DFT results

When rhombohedral Mo₂SnC (space group R3m) is calculated with GGA-PBEsol, the formation energy is -0.04 eV/atom.
We ran SevenNet-0 (machine-learned potential) on tetragonal Ba₂YAgO₄ (space group P4/mmm) and found that its lowest optical phonon at the zone centre (negative if imaginary) is -56.90 cm⁻¹.
When MgCd3Se3Te (space group Amm2) is calculated with r²SCAN, the volume is 29.7 Å³/atom.
When monoclinic CsK₂Ag₃C₆ (space group C2/m) is calculated with HSE06, the calculated band gap is 3.63 eV.
When PdCuPTe2 (space group Cmc21) is calculated with MACE-MPA-0 (machine-learned potential), the lowest optical phonon at the zone centre (negative if imaginary) is 44.86 cm⁻¹.
When InCuFe2S4 (space group I-42m) (+1.5% biaxial strain in the (001) plane, other dimensions held) is calculated with GGA-PBEsol, the magnetic moment is 0.00 μB/atom.
We ran rev-vdW-DF2 on ZrMoSe4 (space group P2/m) and found that its formation energy is -0.84 eV/atom.
We ran LDA on orthorhombic ordered In₀.₈Ga₀.₂P₀.₂Sb₀.₈ (space group Imm2) (remark: doubtful: it includes the strain energy of another functional's geometry) and found that its formation energy is -0.09 eV/atom.
When hexagonal Zr₂S (space group P6₃/mmc) (at 5 GPa) is calculated with r²SCAN+SOC, the calculated band gap is 0.00 eV.
We ran HISS on orthorhombic Na₂MnS₂ (space group Ibam) (fixed Na₂CoS₂ cell) (remark: doubtful: it relaxed to a cell whose proportions differ from the given one's by over 8%) and found that its calculated band gap is 3.32 eV.
We ran PET-OMat-S (machine-learned potential) on rhombohedral ordered In₀.₆Ga₀.₄P₀.₄As₀.₆ (space group R3m) and found that its volume is 26.1 Å³/atom.
We ran PET-OMat-S (machine-learned potential) on orthorhombic CeFeGe₂ (space group Cmcm) and found that its formation energy is -0.51 eV/atom.
When tetragonal MnAuLi (space group I4mm) is calculated with GGA-PBEsol (remark: doubtful), the magnetocrystalline anisotropy (positive for an easy axis) is 0.022 meV/atom and the magnetocrystalline anisotropy per volume (positive for an easy axis) is 0.238 MJ/m³.
We ran BEEF-vdW on Hf6VSb2 (space group P-62m) (at 1.5 GPa) and found that its density of states within about 0.2 eV of the Fermi level is 0.793 states/eV per atom.
We ran SevenNet-0+D3(BJ) (machine-learned potential) on hexagonal AgCdCO₃H (space group P6̄m2) and found that its formation energy is -0.69 eV/atom.
We ran GGA-PBEsol on AgBi3As2Te2 (space group P-4m2) and found that its formation energy is 0.15 eV/atom.